Computed values

anatase polymorph of TiO2 with substitution of 1 Ti by Dy and 1 O by F in every 16 formula units, space group P1, lowest-energy configuration sampled, fully relaxed at zero pressure, a ≤ b in the parent anatase frame, single domain, strain held fixed, 0 K / DFT-LDA (remark: the same calculation in r2SCAN+rVV10 missed its lab check; functionals give different space groups; the cell is polar, so this may be a frozen ferroelectric's response) / εr along b between E = −1 and +1 MV/cm: 75.4 / polarization change ΔP along b under a field of 1 MV/cm applied in the stiffer sense: 5.96 μC/cm² / charged energy density for a b-axis field of 1 MV/cm with the dielectrically stiffer polarity: 2.61 J/cm³ / ΔPb from 0 to 1 MV/cm (E ∥ b, softer sense): 7.21 μC/cm² / volumetric capacitive energy density at 1 MV cm⁻¹ along b, for the field sign giving the larger induced polarization: 2.67 J/cm³
second intermediate in the aqueous oxidation of the Ge-Si bond of Ge(OH)F2-SiH3 (a cluster model of SiGe) by H2O2, 3 further explicit waters, etchant at 1 mol/L, multistep oxidation; at this point: with the bond broken and nothing in its place / B3LYP-D4/C-PCM / distance between the central Ge and the leaving Si: 4.532 Å
WC (space group P-6m2), Be migration by the interstitial mechanism / RPBE on r2SCAN geometries (remark: not checked against measurements) / migration barrier within the (001) plane: 5.05 eV / upper bound on the migration barrier for three-dimensional diffusion: 6.49 eV / dissolution energy of Be at the rate-limiting saddle point (reference: bulk beryllium): 5.81 eV
V_As near the Al2O3/As-terminated GaAs(001) interface, GaAs side of interface 1 (upper As-terminated (001) face, against Al2O3), 0.7 Å deep, coordinated by 2 Al + 2 Ga / HISS (remark: one site in one model; includes a wider rearrangement of the stack; the defect moves or rebonds away from this site; the same calculation in HSE06 missed its lab check) / thermodynamic charge-state transition energy (0/-1) from the valence band top of GaAs: 0.53 eV
ethylenediamine-assisted reaction Si(OSiH3)3-OH + H2O (aq, Si-O cleavage, SiO2 cluster model), 3 additional explicit H₂O, etchant at 1 mol L⁻¹, associative reaction path / ωB97M-V/SMD//B3LYP-D4 (remark: this method missed its lab check) / maximum Gibbs energy rise from the reactants or any minimum to a later transition state at 25 °C: 52.1 kJ mol⁻¹ / log₁₀(k_TST/s⁻¹) per bond (25 °C, [etchant] = 1 M): 3.7 / log k2 (Eyring, per bond, k2 in M⁻¹ s⁻¹, 25 °C, infinite dilution): 4.8
clean Ge(100)-p(2×2) with buckled dimers, C atom (in C9H17N2Zr; bonded to H, 2 C and Zr; one of 5 alike) of the adsorbed product of the step ZrCp(NMe2)3 → Zr(C5H5)(NMe2)2* + NMe2*, coverage 0.78 × 10¹⁴ cm⁻² / PBEsol ΔSCF on r2SCAN+rVV10 geometries (remark: not checked against measurements; the product may have lower forms; less sure, as electrons probably drifted into a level that the hole pulls down) / ΔEB(C 1s) relative to C(H, 2 C, Zr) in gaseous ZrCp(NMe2)3: 0.01 eV
threefold-coordinated (sp²) amorphous BN, reaction B-N + HBr → B-Br + H-N of one molecule with one B-N bond, one typical bond, r = 1.46 Å, θ(B–N–B) = 121°/129° to it, nearest neighbors of attacked B: 3 N, of leaving N: 3 B / r2SCAN+rVV10 (remark: the glass is a bond-switching model; the molecule splits at another bond first; the attacked bond doesn't fully break) / reaction-energy zero-point correction ΔZPE (free gas and pristine glass as reference): 0.18 eV
•Ga≡As3 defect near the HfO2/GaAs(110) interface, 1.0 Å into the GaAs from interface 2, the lower (110) face of GaAs against HfO2, total charge 0, reaction: Ga• + H2O → Ga-OH + H / RPBE (remark: one path at one site in one model; the released atom ends up bonded, not free; not checked against measurements) / reverse energy barrier: 0.57 eV
gas-phase dissociative ionization e⁻ + TeH(NEt2) → Te(NEt2)⁺ + H + 2 e⁻ / ωB97M-V//ωB97X-D3(BJ) (remark: not checked against measurements; a ground state's spin is unsure; spin-contaminated) / thermochemical threshold at 0 K: 9.82 eV
amorphous indium gallium zinc oxide with an atomic ratio of In:Ga:Zn = 3:1:2, Zn atom (bonded to 3 O; to 4 O without the defect; 3.40 Å from the defect) at an O vacancy (charge +2; the missing O was bonded to 2 In, 1 Ga and 1 Zn; nearest metals In at 1.9 Å, Ga at 2.0 Å, In at 2.6 Å, In at 2.9 Å and Zn at 3.2 Å) / LAK on r2SCAN geometries (remark: such values missed their lab check; a learned potential made the glass; includes a lasting rearrangement of the glass) / ⁶⁷Zn NMR quadrupolar coupling parameter C_Q: 47.1 MHz
bare Pnma-NiSi(010) (shortest cell edge along b), O atom (bonded to H and C, and to Si of the surface) of intact adsorbed tBuOH, coverage 0.89 × 10¹⁴ cm⁻² / r2SCAN ΔSCF on r2SCAN+rVV10 geometries (remark: not checked against measurements; the thin slab distorts; the surface is metastable, as it has a lower form) / core-level O 1s binding-energy shift (relative to O bonded to H and C in gaseous tBuOH, after adding the adsorbate-free surface's work function): 0.12 eV / initial-state part of the O 1s shift (relative to O bonded to H and C in gaseous tBuOH, after adding the adsorbate-free surface's work function): 3.38 eV / final-state (screening) part of the O 1s shift (relative to O bonded to H and C in gaseous tBuOH, after adding the adsorbate-free surface's work function): -3.26 eV
polar Pca2₁ phase of ZrO2 with 3.12 cat.% Zn and compensating vacancies on 1.56% of O sites, on a (111) polar-phase template at +2% epitaxial strain, in its own energetically favored orientation, one Zr31ZnO63 quasirandom configuration / r²SCAN (remark: not checked against measurements) / short lattice constant of the pseudocubic cell: 5.111 Å / length of the middle pseudocubic axis: 5.135 Å / longest cell edge in the pseudocubic setting: 5.338 Å
breakdown of SiBr2(CH3)2 already adsorbed on tungsten (110) into SiBr2CH3* and CH3* / r2SCAN+rVV10//rev-vdW-DF2 (remark: not checked against measurements) / energy of reaction with all species adsorbed separately: -1.83 eV
a single Pt adatom at a B step (with a triangular microfacet) of Zr(0001) / GGA-PBEsol / distance to the closest Zr atom at the foot of the step: 2.62 Å / magnitude of the Hirshfeld-partitioned spin moment at the step foot: 0.00 Bohr magnetons
wurtzite Al0.67Sc0.33N(0001) film sandwiched between Ti-terminated TiN(111) electrodes under short-circuit conditions, 8 cation planes thick, ordered alloy with zigzag chains of the rarer cation, rock-salt TiN strained to fit the film, abrupt single-domain model, polarized from bottom to top, with one added N atom in the layer of cation plane 2 from the bottom, one per 55 Å², neutral cell / r2SCAN+rVV10 (remark: not checked against measurements; the electrode is strained by up to 5.6%) / relaxed separation between the added N and the closest Sc: 2.10 Å / distance from the added N to the nearest N (after relaxation): 1.48 Å / relaxed separation between the added N and the closest Al: 1.85 Å
amorphous Al2O3 bearing 7.2 OH groups per square nanometer, Si atom (bonded to 3 O and C) of intact adsorbed (3-aminopropyl)triethoxysilane, coverage 0.45 × 10¹⁴ cm⁻² / HSE06 ΔSCF on r2SCAN+rVV10 geometries (remark: its lab check passed, but had no case like this; one small patch, and a learned potential made the glass; the surface is metastable, as it has a lower form) / BE(Si 2p3/2) relative to E_vac of the surface prior to adsorption (single-line experimental calibration): 107.19 eV
HfO2/Si(001) interface, Si atom (bonded to 3 Si at 2.35 to 2.43 Å and 1 Hf at 3.15 Å; 0.0 Å from the defect's centre; 0.3 Å into the Si from the interface) at a Si dangling bond (backed by three Si) (charge -1; 0.3 Å into the Si from the interface) in a stack / r2SCAN ΔSCF on HSE06 geometries (remark: atoms' shifts narrowly missed their lab check; one small model of the interface; the frozen core made Si's shifts 12% too large in test molecules) / ΔEB(Si 2p) referenced to the mean EB inside the Si without the defect: -0.88 eV
bare Rh(111), F atom (bonded to 3 Rh of the surface; one of 2 alike) of the adsorbed product of the step WF5* → WF4* + F* (earlier: WF6 dissociates at its bond to F), coverage 1.01 per nm² / r2SCAN ΔSCF on r2SCAN+rVV10 geometries (remark: not checked against measurements; the product may have lower forms) / F 1s binding energy shift relative to F bonded to W in gas-phase WF6 (work function of the adsorbate-free surface added): -5.61 eV / F 1s BE shift, initial-state part (adsorbate-free surface WF added, reference: F bonded to W in gas-phase WF6): -1.84 eV / electronic relaxation part of the work-function-corrected fluorine 1s XPS shift vs. F attached to W in WF6 vapour (Φ of the adsorbate-free surface added): -3.77 eV
hydroxylated rutile SnO2(110) (OH_t 4.7 nm⁻², OH_br 4.7 nm⁻²), Ga atom (in C2H5Ga; bonded to C, and to 4 O of the surface) of the adsorbed product of the step O-H* + O-GaEt2* → (O)2GaEt* + C2H6 (earlier: GaEt3 binds at O-H and loses Et as C2H6), coverage 0.78 × 10¹⁴ cm⁻² / HSE06 ΔSCF on r2SCAN+rVV10 geometries (remark: its lab check passed, but had no case like this; its calibration, in a metal, may not carry over; the product may have lower forms) / BE(Ga 2p3/2) relative to E_vac of the surface prior to adsorption (single-line experimental calibration): 1123.15 eV
Nb_Co in FM Co(0001) (site depth 1.9 Å) / rev-vdW-DF2 / h_Nb above the clean-surface top atomic plane: -1.89 Å / deviation of the niobium atom from the regular lattice position: 0.06 Å / distance between Nb and the closest Co atom: 2.50 Å / partial charge on Nb from Bader analysis: 1.06 e / change in the total magnetic moment of the slab: -5.3 Bohr magnetons / max. host atom displacement: 0.14 Å
clean β-Si3N4(0001) slab, surface Si atom (bonded to 3 N, and to O of the adsorbate; 0.2 Å below the adsorbate-free surface's top heavy atom) beside reacted iPrOH (split into C3H7O (on Si) and H (on N)), coverage 0.67 × 10¹⁴ cm⁻² / PBEsol ΔSCF on r2SCAN+rVV10 geometries (remark: its lab check passed, but had no case like this; the surface is metastable, as it has a lower form; other products may be lower) / BE(Si 2p3/2) relative to E_vac of the surface prior to adsorption (single-line experimental calibration): 107.13 eV / Si 2p3/2 CLS relative to the substrate component: 0.41 eV
prereaction complex for gas-phase formation of Sn(OOH)Cl and HCl from SnCl2 and H2O2 by protonolysis, spin singlet / ωB97X-D3(BJ) / entropy relative to the separated reactants at 298 K and 1 bar: -150.4 J/(mol K) / Σq_Hirshfeld (atoms of reactant 1): -0.10 e
BeSe (space group F-43m), in tension along [110], other stresses relaxed / r²SCAN (remark: not checked against measurements) / ε_eng at peak tensile stress: 25 %
OH⁻-mediated Si–Si scission of SiH3-SiH3 (a cluster representing silicon) in aqueous medium, 4 additional explicit H₂O, etchant at 1 mol L⁻¹, associative reaction path / DLPNO-CCSD(T)/CBS//B3LYP-D4 plus ωB97M-V/SMD solvation (remark: this method missed its lab check) / maximum Gibbs energy rise from the reactants or any minimum to a later transition state at 25 °C: 50.7 kJ mol⁻¹ / log₁₀(k_TST/s⁻¹) per bond (25 °C, [etchant] = 1 M): 3.9
ordered Hf0.5Zr0.5O2 (space group Pc), hydrogen-yttrium pair (H_i–Y_Zr), polar orthorhombic phase, Hf and Zr in alternate (001) planes, charge -1, spin 1/2, about C1 symmetry, nucleus: Zr with 7 O at 2.04 to 2.31 Å, 3.55 Å from the atom with the most spin / PBEsol on HSE06 geometries (remark: this charge is never the stable one) / local spin population from Voronoi analysis: 0.011 electrons
gas-phase reaction Si(CH3)3(NHSi(CH3)3) + SiCl(OSiH3)3 → SiCl(CH3)3 + Si(CH3)3(NHSi(OSiH3)3), second reactant: a molecular model of a chloride; surface modeled: silica / ωB97M-V//ωB97X-D3(BJ) (remark: not checked against measurements) / reaction Gibbs energy ΔrG at 100 °C and 1 bar: -26.6 kJ mol⁻¹ / reaction Gibbs energy ΔrG at 200 °C and 1 bar: -25.2 kJ mol⁻¹ / reaction Gibbs energy ΔrG at 300 °C and 1 bar: -23.9 kJ mol⁻¹ / reaction Gibbs energy ΔrG at 400 °C and 1 bar: -22.6 kJ mol⁻¹
amorphous indium gallium zinc oxide with an atomic ratio of In:Ga:Zn = 1:1:4, O atom (bonded to 1 Ga and 2 Zn; 3.15 Å from the defect) at an O vacancy with one H 4.2 Å away (charge -1; as H on metal; the missing O was bonded to 1 In and 3 Zn; the metals nearest to the vacant site are Ga at 1.5 Å, In at 1.8 Å, Zn at 2.5 Å, Zn at 2.6 Å and Zn at 3.3 Å) / LAK on r2SCAN geometries (remark: such values missed their lab check; a learned potential made the glass; metals trap two of the electrons, and in HSE06 such forms are almost never as stable as charge +1) / C_Q(¹⁷O): 4.67 MHz
amorphous indium gallium zinc oxide with an atomic ratio of In:Ga:Zn = 1:3:2, Zn atom (bonded to 5 O; 2.17 Å from the defect) at an O vacancy (charge +2; the missing O was bonded to 2 Ga and 1 Zn; nearest metals Ga at 2.0 Å, Zn at 2.2 Å, Ga at 2.2 Å, Ga at 2.9 Å and Ga at 2.9 Å) / HSE06 on r2SCAN geometries (remark: such values missed their lab check; a learned potential made the glass) / ⁶⁷Zn NMR quadrupolar coupling parameter C_Q: -19.5 MHz
m-HfO2(001) on a-SiO2, O atom (bonded to 2 Hf at 1.90 to 1.94 Å with an angle of 137°; 2.7 Å from the defect's centre; 0.9 Å into the monoclinic HfO2 from the interface) at an O vacancy (charge 0; 3.5 Å into the monoclinic HfO2 from the interface) in a stack / HSE (remark: one small model of the interface) / ground-state IAO charge of O: -0.67 e
amorphous indium gallium zinc oxide with an atomic ratio of In:Ga:Zn = 5:1:3, In atom (bonded to 5 O; 3.26 Å from the defect) at interstitial H (charge +1; as a hydroxyl; nearest metals Zn at 2.3 Å, Zn at 2.4 Å, Zn at 2.6 Å, In at 2.8 Å and Zn at 3.0 Å) / r²SCAN (remark: such values missed their lab check, which had only other elements; a learned potential made the glass) / ¹¹⁵In NQCC (C_Q): -220 MHz / quadrupole asymmetry parameter η: 0.76
wurtzite BeO (space group P63mc), hydrogen-fluorine pair (H_i–F_O), charge 0, Cs symmetry, atom: the defect's F, with 2 Be and 1 H as neighbours / r²SCAN / on-site force constant along the stiffest axis (all other atoms fixed): 19.9 eV/Å² / second-largest eigenvalue of the single-atom Hessian (all other atoms frozen): 17.9 eV/Å² / lowest eigenvalue of the single-atom Hessian (all other atoms frozen): 3.85 eV/Å²
monoclinic ZrO2, carbon atom occupying an oxygen lattice site (C_O), 3-fold Zr-coordinated O site, mean distance 2.09 Å, total magnetic moment 0 μB for q = +4 and 1 μB for q = +3 / HSE (remark: it has rearranged away from the named sites; the host also self-traps holes; such values missed their lab check) / free-to-bound emission linewidth at 0 K (hole capture in charge state +3): 0.58 eV